[r2SCAN] CeOs2B2C (No. 139): density = 12.03 g/cm³, energy above competing phases = 117 meV/atom, cohesive energy = 7.03 eV/atom, states at Fermi level = 0.58 per eV per atom
[PBEsol] Li2ReO4 (No. 64): density = 6.15 g/cm³, states at Fermi level = 0.31 per eV per atom